Computed values

OH-terminated amorphous SiO₂ (4.1 OH nm⁻²), reaction O-H* + TiI4 → O-TiI3* + HI at a full inhibitor layer of (dimethylamino)trimethylsilane (bound by SiMe3(NMe2) + H* → SiC3H9* + C2H7N; 2.8 per nm²), less one molecule per cell,, cell footprint 1.45 nm², gas pressure set to 10 Pa | transition-state theory on ωB97M-V//r²SCAN+rVV10 (remark: not checked against measurements; one patch of a glass that a learned potential made; the slab has a lower form; with estimated vibrations) | log10(r_net / s⁻¹) per site at 250 °C, competing reactions neglected -2.4 | log10(r_net / s⁻¹) per site at 400 °C, competing reactions neglected -2.1 | log10(r_net / s⁻¹) per site at 550 °C, competing reactions neglected -1.8
OH-terminated amorphous Al₂O₃ (7.2 OH nm⁻²), reaction O-[C4H12NSi]* + MoO2(acac)2 → O-MoO(acac)2(O[C4H12NSi])* (MoO2(acac)2 = bis(acetylacetonato)dioxomolybdenum) at a full inhibitor layer of bis(dimethylamino)dimethylsilane (bound by SiMe2(NMe2)2 + H* → SiC4H12N* + C2H7N; 1.8 per nm²), cell footprint 1.11 nm², gas pressure set to 10 Pa | transition-state theory on ωB97M-V//r²SCAN+rVV10 (remark: not checked against measurements; crowded by its periodic images; one patch of a glass that a learned potential made; the slab has a lower form; with estimated vibrations) | log10(r_net / s⁻¹) per site at 150 °C, competing reactions neglected -29.0 | log10(r_net / s⁻¹) per site at 250 °C, competing reactions neglected -24.4 | log10(r_net / s⁻¹) per site at 350 °C, competing reactions neglected -21.2
bare Cu(110), reaction MoCl5 → MoCl4* + Cl*, 1.08 nm² cell | RPBE//r²SCAN+rVV10 (remark: not checked against measurements) | E(adsorbed products) − E(separated reactants), with the surface annealed -2.65 eV
pristine amorphous HfO₂, reaction [C6H5N]H* + Hf(NMe2)4 → [C6H5N]Hf(NMe2)3* + HNMe2 (Hf(NMe2)4 = tetrakis(dimethylamido)hafnium) at a full inhibitor layer of aniline (bound by aniline → C6H6N* + H*; 1.7 per nm²), 1.19 nm² periodic slab model | HSE06-D3(BJ)//r²SCAN+rVV10 (remark: not checked against measurements; one patch of a glass that a learned potential made) | energy of the transition state with respect to the separated reactants 0.18 eV | reaction barrier from the adsorbed state 2.05 eV | energy change of reaction from isolated reactants to adsorbed products -0.70 eV | ΔE_rxn (separated reactants → separated products) -0.47 eV
Mo(110), with half a layer of O in threefold hollows (2×1), reaction MoO2Cl2 → MoO2Cl* + Cl* at a full inhibitor layer of butanethiol (bound by BuSH → C4H9S* + ½ H2; 5.0 per nm²), less one molecule per cell,, 1.82 nm² cell | optB88-vdW//r²SCAN+rVV10 (remark: not checked against measurements; the reference layer relaxed to a lower form) | energy change of reaction from isolated reactants to adsorbed products -0.11 eV
bare TiN(100), inhibitor layer of acetone (bound by acetone → C3H5O* + ½ H2), 1.78 nm² cell | optB88-vdW//r²SCAN+rVV10 (remark: r2SCAN+rVV10 missed its lab check on layers' densities and losses) | maximum coverage before sites run out or added molecules gain over 0.5 eV less than the first 3.4 molecules per nm²
clean (110) facet of W, reaction Mo(C6H6)2 → C12H11Mo* + H* (by C-H scission) at a full inhibitor layer of butanethiol (bound by BuSH → C4H9S* + ½ H2; 6.1 per nm²), less one molecule per cell,, 1.48 nm² periodic slab model | rev-vdW-DF2//r²SCAN+rVV10 (remark: not checked against measurements; a structure isn't fully relaxed; the inhibitors move aside, over an unknown barrier; the reference layer relaxed to a lower form) | energy change of reaction from isolated reactants to adsorbed products 1.05 eV
hydroxylated monoclinic ZrO2(-111), with 4.5 bridging OH per nm², carrying the product of Ru(acac)2(CO)2 → Ru(acac)(CO)2* + acac*, H2 adsorbed, 1.33 nm² periodic slab model | r²SCAN+rVV10 (remark: the precursor's own reaction is doubtful) | adsorption-induced change in cell dipole moment, positive with the positive end outward -0.02 e Å | ΔE_ZPE of adsorption 0.05 eV | entropy of adsorption in the harmonic approximation at 250 °C and 1 bar -71 J/(mol K)
H–Si(110) (every top-layer Si singly H-terminated), reaction Si-H* + Hf(MeCp)2Me(OMe) → Si-Me* + HfH(MeCp)2(OMe) (Hf(MeCp)2Me(OMe) = methoxo(methyl)bis(methylcyclopentadienyl)hafnium), cell footprint 1.25 nm², gas pressure set to 10 Pa | transition-state theory on r²SCAN+rVV10 (remark: this method missed its lab check on sticking probabilities; with estimated vibrations) | log₁₀ of the Arrhenius prefactor for the surface reaction starting from the adsorbed state, in s⁻¹, at 250 °C 11.8 | log10 of the first-order rate constant for reaction of the adsorbed species, in s⁻¹, at 250 °C -7.6
a-Si₃N₄ with 4.3 F/nm² and 4.3 NH/nm², reaction N-H* + Ru(PhEt)(Et-chd) → N-Ru(PhEt)(Et-chd·H)* (Ru(PhEt)(Et-chd) = (1-ethyl-1,4-cyclohexadiene)(ethylbenzene)ruthenium), 1.16 nm² periodic slab model | HSE06-D3(BJ)//r²SCAN+rVV10 (remark: r2SCAN+rVV10 missed its lab check on barriers; a lower path may exist; crowded by its periodic images; its edge-sharing tetrahedra may be unusually reactive; one patch of a glass that a learned potential made; the saddle may be that of another motion; the slab has a lower form) | reaction barrier from the adsorbed state 1.75 eV
amorphous MoO₃ with 4.1 OH/nm² (model of the native oxide on Mo), reaction O-H* + MoO2Cl2 → O-MoO2Cl* + HCl at a full inhibitor layer of pyridine (bound by pyridine → C5H4N* + H*; 2.0 per nm²), less one molecule per cell,, cell footprint 1.46 nm², gas pressure set to 10 Pa | transition-state theory on r²SCAN+rVV10 (remark: not checked against measurements; a structure isn't fully relaxed; one patch of a glass that a learned potential made; with estimated vibrations) | E_a for desorption of the gaseous product (Arrhenius, 400 °C) 0.53 eV | log10 of the frequency factor for desorption of the gaseous product in s⁻¹ at 400 °C 16.8 | log10 of the desorption rate constant of the gaseous product in s⁻¹ at 400 °C 12.9
hydroxylated (0001) surface of wurtzite ZnO with 5.6 bridging OH groups per nm², reaction O-H* + Ru(dmbd)(CO)3 → O-Ru(CO)3(dmbd·H)* (Ru(dmbd)(CO)3 = tricarbonyl(2,3-dimethylbutadiene)ruthenium), cell footprint 1.08 nm², gas pressure set to 10 Pa | transition-state theory on HSE06-D3(BJ)//r²SCAN+rVV10 (remark: r2SCAN+rVV10 missed its lab check on sticking probabilities; a lower path may exist; a lower, reacted state exists; the polar slab has an unscreened field; the product can fall back, so it assumes a further step that takes 1 s; with estimated vibrations) | log10(r_net / s⁻¹) per site at 150 °C, competing reactions neglected -13.0 | log10(r_net / s⁻¹) per site at 250 °C, competing reactions neglected -10.9 | log10(r_net / s⁻¹) per site at 350 °C, competing reactions neglected -10.7 | log10(r_net / s⁻¹) per site at 450 °C, competing reactions neglected -11.5
bare TaN(100) (cubic, distorted), reaction BuSH → SBu* + H* (by S-H scission, with the H going to the surface's N; BuSH = butanethiol), 1.54 nm² periodic slab model | r²SCAN+rVV10 (remark: a structure isn't fully relaxed; its electronic state is in doubt; the ideal slab's distortion is peculiar to this cell) | bond distance of the new H-N bond in the final state 1.04 Å
clean (111) facet of Rh, full inhibitor layer of aniline (bound by aniline → C6H6N* + ½ H2), 0.99 nm² surface unit cell, packing density 3.0 molecules/nm² | RPBE//r²SCAN+rVV10 (remark: r2SCAN+rVV10 missed its lab check on layers' densities and losses; its electronic state is in doubt) | mean reaction energy per molecule 0.70 eV
wurtzite CoO(0001) with 5.7 bridging OH per nm² (a model of cobalt's native oxide), reaction O-[C6H11]* + MoO2Cl2 → O-MoOCl2(O[C6H11])* at a full inhibitor layer of 3-hexyne (bound by hexyne + H* → C6H11*; 2.8 per nm²), less one molecule per cell,, 1.40 nm² cell, gas at 10 Pa | transition-state theory on optB88-vdW//r²SCAN+rVV10 (remark: not checked against measurements; an unconfirmed saddle; its electronic state is in doubt; this method nearly closes the oxide's gap; with estimated vibrations) | log10 of the first-order rate constant for reaction of the adsorbed species, in s⁻¹, at 400 °C -1.4
clean (0001) facet of Ru, bis(ethylcyclopentadienyl)ruthenium adsorbed on a full inhibitor layer of 1,3-diisopropylimidazol-2-ylidene (bound by IiPr → C9H15N2* + ½ H2; 1.9 per nm²), less one molecule per cell,, 1.57 nm² periodic slab model | optB88-vdW//r²SCAN+rVV10 (remark: not checked against measurements) | E_ads of the molecule (negative = bound) -0.76 eV
TiC (100), bare, reaction [C4H9S]* + Ru(tmm)(CO)3 → [C4H9S]Ru(tmm)(CO)2* + CO (Ru(tmm)(CO)3 = tricarbonyl(trimethylenemethane)ruthenium) at a full inhibitor layer of butanethiol (bound by BuSH → C4H9S* + H*; 2.5 per nm²), 1.21 nm² periodic slab model | optB88-vdW//r²SCAN+rVV10 (remark: not checked against measurements; a spectator ligand has slipped on or left its metal; from a constrained structure, not a true saddle) | energy of the transition state with respect to the separated reactants 0.94 eV | reaction barrier from the adsorbed state 1.74 eV
Si0.5Ge0.5(100), with OH on each dimer's Si and H on its Ge, on alternate sides of the row, reaction O-H* + HfCl4 → O-HfCl3* + HCl, 1.22 nm² cell, gas at 10 Pa | transition-state theory on HSE06-D3(BJ)//r²SCAN+rVV10 (remark: r2SCAN+rVV10 missed its lab check on sticking probabilities; one random arrangement of the alloy) | Arrhenius E_a of the reaction from the adsorbed state at 250 °C 0.64 eV | log10 of the first-order rate constant for reaction of the adsorbed species, in s⁻¹, at 250 °C 6.6 | log k_b (base 10, backward reaction, s⁻¹) at 250 °C 9.1 | log10 of the reactive sticking coefficient at 250 °C 0.0
pristine W-terminated WC(0001) surface, reaction MoF6 → MoF4* + F* + F* (in which further bonds part too), cell footprint 0.88 nm², gas pressure set to 10 Pa | transition-state theory on r²SCAN+rVV10 (remark: this method missed its lab check on sticking probabilities; a higher saddle may lie on the way; an upper limit; no saddle was found; other bonds change too) | log10 of the reactive sticking coefficient at 250 °C 0.0
amorphous InGaZnO4 with 6.9 OH per nm², reaction Ru(dmbd)(CO)3 → Ru(dmbd)(CO)2* + CO (Ru(dmbd)(CO)3 = tricarbonyl(2,3-dimethylbutadiene)ruthenium), 1.16 nm² cell, gas at 10 Pa | transition-state theory on HSE06-D3(BJ)//r²SCAN+rVV10 (remark: not checked against measurements; one patch of a glass that a learned potential made; the slab has a lower form) | E_a for desorption of the gaseous product (Arrhenius, 250 °C) 0.22 eV | log10 of the desorption rate constant of the gaseous product in s⁻¹ at 250 °C 12.7
a-WO₃ surface (4.1 OH nm⁻²) representing the native oxide of tungsten, reaction [C2H3O2]* + MoCl5 → Cl* + [C2H3O2]MoCl4 at a full inhibitor layer of acetic acid (bound by AcOH + OH* → C2H3O2* + H2O; 3.4 per nm²), cell footprint 1.46 nm², gas pressure set to 10 Pa | transition-state theory on r²SCAN+rVV10 (remark: not checked against measurements; from a constrained structure, not a true saddle; one patch of a glass that a learned potential made; with estimated vibrations) | log10(r_net / s⁻¹) per site at 250 °C, competing reactions neglected -9.0 | log10(r_net / s⁻¹) per site at 400 °C, competing reactions neglected -7.3 | log10(r_net / s⁻¹) per site at 550 °C, competing reactions neglected -6.2